Computed values

When perovskite SrTiO3:La,Al (1 La_Sr + 1 Al_Ti per 4 f.u.) (lowest-energy configuration found, (110) film under 0% biaxial strain, space group P1, pseudocubic axes with a ≤ b) is calculated with DFT-LDA (remark: not checked against measurements; for one orientation of the dopants; omits the quantum motion that keeps real SrTiO3 non-polar; includes local shifts around the defects), the average Ti polar off-centering along a is 0.003 Å, the average polar shift of Ti in the b direction is 0.012 Å and the average polar displacement of Ti along c is 0.005 Å.
We ran HSE06 hybrid DFT on an O vacancy (charge +1; the missing O was bonded to 2 In and 1 Ga; nearest metals In at 1.9 Å, In at 2.0 Å, Ga at 2.3 Å, Ga at 3.6 Å and Ga at 3.6 Å) in indium gallium oxide (amorphous, 1 In per 1 Ga) (remark: not checked against measurements; a learned potential made the glass) and found that its energy measured from the midpoint of the two neighbouring charge states' energies (never thermodynamically stable if positive) is 0.16 eV.
When surface-bound NH on the (111) facet of copper (supercell area of 0.9 nm²) is calculated with r2SCAN+rVV10//rev-vdW-DF2 (remark: at best metastable in rev-vdW-DF2; lies above a mixture of thinner and denser layers in rev-vdW-DF2; may be far too high, as forms that rebuild the surface were set aside), the ΔE_f per adsorbate at 12.2 nm^-2 vs. NH3(g) and H2(g), mean is 1.62 eV.
We ran r2SCAN meta-GGA on a Si dopant on a Ti site in titanium trialuminide (TiAl3) in #139 (element-rich limits at μ_i = μ_i(pure element) or where a vacancy formation energy reaches zero, other compounds neglected) (remark: not checked against measurements) and found that its solution energy of Si under Ti-rich conditions, relative to bulk Si is 3.24 eV and its solution energy of Si under Al-rich conditions, relative to bulk Si is 1.50 eV.
When Hf0.5Zr0.5O2:Ca (3.12 cat%) in the monoclinic P21/c phase with compensating V_O on 1.56% of sites (film constrained in plane to the (111) net of the polar phase, biaxially strained by +1%, own lowest-energy orientation, alloy modeled by one Zr16Hf15CaO63 SQS) is calculated with r2SCAN+rVV10, the ECN of O is 3.4 and the average length of bonds to O is 2.124 Å.
We ran r2SCAN+rVV10//rev-vdW-DF2 on the reaction Mo((CH3)3CN)2(N(CH3)2)2* → Mo(CH3C(CH2)(CH3)N)((CH3)3CN)(N(CH3)2)2* + H* on Si-terminated Mo3Si(110) (remark: this method puts whole depositions too far uphill) and found that its reaction energy with each species adsorbed separately is -0.15 eV.
We ran r2SCAN+rVV10 on the band of the umbrella of CH3 bonded to N (3 modes per cell) at the reacting site after the step O-H* + Hf(NEtMe)4 → O-Hf(NEtMe)3* + HNEtMe on 2×1-reconstructed (100) face of silicon with each row consisting of identically oriented OH–Si–Si–H dimers (1.2 nm² surface cell) (remark: the product may have lower forms) and found that its intensity-weighted ⟨ν̃_harm⟩ is 1437 cm^-1 and its harmonic freq. (deuterated, H → D) is 1107 cm^-1.
When an O atom (bonded to 1 W at 2.00 Å and 3 Zr at 2.12 to 2.44 Å; 1.9 Å into the orthorhombic Hf0.5Zr0.5O2 from the electrode's outer plane that the polarization points away from) in a stack of orthorhombic Hf0.5Zr0.5O2 film between (001)-oriented tungsten electrodes is calculated with LAK ΔSCF on r2SCAN geometries (remark: atoms' shifts narrowly missed their lab check; one small model of the interface; the oxide's binding energies are probably too high), the XPS binding energy of O 1s with respect to the Fermi level, calibrated to a single experimental line is 530.63 eV.
We ran r2SCAN meta-GGA on an O atom (neighbours Ga at 1.79 Å (which has 4 O), Zn at 1.86 Å (4 O), Zn at 1.95 Å (3 O); 2.41 Å from the defect) at an O vacancy holding two H (charge 0; as two H on metals; the missing O was bonded to 1 In, 1 Ga and 2 Zn; nearest metals In at 1.9 Å, Zn at 2.4 Å, Zn at 2.4 Å, Ga at 2.7 Å and Zn at 3.4 Å) in a-InGaZnO (In:Ga:Zn = 1:1:2) (remark: such values missed their lab check; a learned potential made the glass; includes a lasting rearrangement of the glass) and found that its C_Q(¹⁷O) is 5.32 MHz and its EFG asymmetry parameter η is 0.47.
We ran ωB97M-V/C-PCM//B3LYP-D4 on the aqueous cleavage of the Si-O bond of Si(CH3)3-OSi(OH)3 (a cluster model of a silylated oxide or low-k film) by water (helped by HF) (3 further explicit waters, etchant at 1 mol/L, direct path with no adduct) (remark: this method missed its lab check; the change with temperature is unreliable) and found that its log10(k_Eyring/s⁻¹) per bond at 80 °C with 1 mol/L etchant is -6.3.
When octafluorocyclobutane adsorbed on β-Si3N4(0001) with 6.0 OH and 6.0 NH per nm² (associative (non-dissociative) adsorption at 0.67 nm⁻²) is calculated with r2SCAN+rVV10 (remark: the surface is metastable, as it has a lower form), the d_min(F_ads···H_surf), nonbonded is 2.22 Å and the largest adsorption-induced change in C-F bond length is 0.020 Å.
When near-interface oxygen vacancy in a-Al2O3/a-In3GaZn2O8 (1.4 Å from interface 2 in a-In3GaZn2O8, coordinated by 1 Ga, 2 In and 1 Zn) is calculated with HSE06 hybrid DFT (remark: one site in one model; one charge is only metastable; the glass itself may hold the carrier; not converged with the cell's size; a lower structure may be missing; this method missed its lab check; includes rebonding), the vertical trap level E_T − E_V(a-In3GaZn2O8) for charge +1 → +2 is 0.69 eV, the structural relaxation energy after vertical charging, q = +1 to q = +2 is 1.85 eV and the ΔQ (+2/+1) is 25.4 amu^½ Å.